Simulation summary

[DFT (PBE)] InAl3O6 (R3), +1.5% biaxial strain in the (10-10) plane, other dimensions held (remark: doubtful): direction-averaged hole mass m_h (harmonic mean) = 1.721 m0
[DFT (PBEsol)] NbRu (P4/mmm): density of electronic states g(E) within roughly 0.2 eV on either side of the Fermi level = 1.167 states/eV per atom, average band velocity magnitude at E_F = 4.642 10⁵ m/s, total energy with respect to the CsCl structure type = -26.24 meV per atom